DFT results

With GGA-PBEsol, we obtain for trigonal In<sub>2</sub>AlSb<sub>2</sub>As(11-20) (P3m1) (d<sub>slab</sub> = 4.4 Å) a mean nearest-neighbor separation of 2.608 Å, a geometric slab thickness excluding atomic radii of 3.112 Å and a minimum atomic pair distance r<sub>min</sub> of 2.433 Å.
With GGA-PBE, we obtain for orthorhombic Pb<sub>2</sub>Si (Imm2) a volume per atom of 34.9 Å³/atom.
Calculations on TiFeCo2 (Fm-3m) with EAM (force field) yield a VRH shear modulus G of 54.85 GPa, an isotropic Young's modulus in the Voigt–Reuss–Hill (VRH) scheme of 148.6 GPa, a maximum zone-centre phonon frequency ω<sub>max</sub> of the modelled cell of 319.7 cm-1, a Poisson's ratio (Voigt–Reuss–Hill average) of 0.354, a polycrystalline longitudinal sound velocity of 5.759 km s⁻¹ and a transverse sound velocity v<sub>t</sub> of the polycrystalline aggregate of 2.736 km s⁻¹.
With LDA, we obtain for the (111) surface of bcc Fe (Im-3m) (7.2 Å film) a total magnetic moment per atom of 2.17 Bohr magnetons per atom.